| formula | system | functional | remark | log10 of the rate coefficient in 1/s at 200 °C | log10 of the rate coefficient in 1/s at 300 °C | log10 of the rate coefficient in 1/s at 400 °C |
|---|---|---|---|---|---|---|
| inward diffusion of F at the Si/Ti-terminated C54-TiSi₂(131) surface | axes a < b < c, the most weakly bound atom of an adsorbed layer of 5.4 F atoms/nm² (4 per cell), with the others left on the surface, from its most stable site on the surface to that up to 2.15 Å deep | RPBE + harmonic transition-state theory on rescaled rev-vdW-DF2 geometries and vibrations | not checked against measurements; the saddle leads to a state with a displaced host atom | -15.6 | -10.7 | -7.3 |